tetragonal Ti2Si (I4/mcm, #140); DFT (r2SCAN); cell volume per atom: 15.5 Å³ per atom